Task: estimate the r2SCAN result for Zr2MoTc3 (space group R-3m).
Answer: logarithmic moment ω_log of the Eliashberg spectral function at the r2SCAN level 14.7 meV, defect-free London length λ_L with the r2SCAN functional 58 nm, intrinsic coherence length ξ_0 from r²SCAN 34 nm, r2SCAN superconducting gap anisotropy on the Fermi surface 39 %, r2SCAN product λ⟨ω²⟩ of EPC constant and mean square phonon frequency 272 meV² and clean-limit depairing current density 89 MA/cm²

Q: What does r2SCAN give for orthorhombic ZnFe4B4 (space group Pmmn, no. 59)?
A: The theoretical density is 7.04 g/cm^3, the decomposition energy (negative if stable) is 18 meV atom⁻¹, the crystal binding energy relative to isolated atoms is 5.21 eV per atom and the Fermi-level density of states is 0.39 per eV per atom.

Task: estimate the r2SCAN+rVV10 result for Pb2MoO4F2 (space group Aea2).
Answer: theoretical density 7.77 g/cm^3, decomposition energy (negative if stable) 28 meV atom⁻¹ and crystal binding energy relative to isolated atoms 4.99 eV per atom

Task: estimate the HSE06 result for tetragonal SnCa6N2Se (space group P4/mmm, no. 123).
Answer: formation energy per atom -1.10 eV per atom

Task: estimate the r2SCAN result for Li3PS4 (space group R3m).
Answer: formation energy per atom -1.01 eV per atom

Q: What does isotropic Eliashberg theory in PBEsol give for hexagonal Pb2TcZr6 (space group P-62m, no. 189)?
A: The superconducting critical temperature T_c from the isotropic Eliashberg equations is 4.2 K.

Q: What does time-dependent LDA give for tetragonal KSi2P3 (space group P-4m2, no. 115)?
A: The main peak position of the TDDFT energy-loss function is 17.1 eV.

Q: What does r2SCAN give for tetragonal IrRhSc2 (space group P4/mmm, no. 123)?
A: The magnetic moment is 0.00 μB per atom.